compound & symmetry & system & method & remark & electron work function [eV] \\
\hline
tetragonal HfZr$_{3}$Pd$_{2}$ & P4mm & (110) surface plane, 7.0 Å thick film & MS-PBEl & - & 3.6 \\
tetragonal YAu$_{2}$Ga$_{2}$ & P4/nmm & (100) surface plane, 4.3 Å thick film & r2SCAN+SOC & doubtful: the cells may differ in a second way, such as a distortion that only some of them made, so their differences needn't come from the stated change & 4.2 \\
La3Pt3P2 & - & (001) film, about 8 Å thick (on the ordered crystal's own axes), with Ag for the outermost Pt & DFT (r2SCAN) & - & 3.6 \\
cubic MgZrCo$_{2}$ & Fm$\bar{3}$m & (110) surface plane, 6.5 Å thick film & r2SCAN+rVV10 & - & 4.2 \\
Ti2SiAsTe2 & - & sheet & DFT-PBEsol & - & 4.7 \\
trigonal NbTi$_{2}$SiC$_{4}$ & P3m1 & (11$\bar{2}$0) surface plane, 6.5 Å thick film & DFT-PBEsol & - & 3.6 \\
Hf$_{2}$SSe$_{3}$ & - & arsenic substituting for sulfur in a sheet, doped with 12.5% arsenic & DFT-PBEsol & doubtful & 5.7 \\
orthorhombic WRh$_{3}$ & Pmmn & (001) surface plane, 14.2 Å thick film & DFT-PBEsol & - & 5.1 \\
tetragonal La$_{2}$PtN$_{2}$ & I4/mmm & (110) surface plane, 10.5 Å thick film & vdW-DF-cx & - & 2.9 \\
Pd$_{2}$Ni$_{6}$N & - & (111) surface slab, ca. 8 Å thick, in the ordered crystal's own setting, outermost Ni sites occupied by V & DFT-PBEsol & - & 5.0 \\
Ir$_{2}$In$_{5}$ & - & (001) surface slab, ~11 Å thick, outermost In replaced by Ga & DFT (r2SCAN) & - & 4.3 \\
LaRhSiN & P4/nmm & (100) surface, 7.9 Å film & DFT (r2SCAN) & - & 3.2 \\
Ti2Ir & I4/mmm & (100) surface, 6.1 Å film & DFT (LDA) & - & 3.3 \\
orthorhombic PtAu$_{5}$ & Cmmm & (010) surface plane, 11.9 Å thick film & HSE03 & doubtful: the k-mesh, or the interpolation on it, may be too coarse & 5.2 \\
orthorhombic BaPt$_{3}$As & Cmcm & (110) surface plane, 10.9 Å thick film & DFT-PBEsol & - & 3.7 \\
monoclinic La$_{3}$In$_{2}$Ga$_{2}$ & C2/m & (001) surface plane, 7.8 Å thick film & HISS & - & 3.3 \\